Ga vacancy near the interface of Si3N4 on polar Al0.25Ga0.75N, 5.8 Å deep in Al0.25Ga0.75N, measured from interface 1 (metal-polar (0001) face of Al0.25Ga0.75N against Si3N4), 4 N neighbours by hybrid DFT (HSE06) (remark: one site in one model; a metastable level; the defect moves or rebonds away from this site; this method missed its lab check; includes rebonding) => defect level above the Al0.25Ga0.75N VBM for a change of charge from +2 to +1 with atoms frozen in the initial-state geometry 2.64 eV, E(q = +1, geometry of q = +2) − E(q = +1, relaxed geometry) 1.64 eV, mass-weighted atomic displacement on charge capture or emission, ΔQ (+2/+1) 11.1 amu^½ Å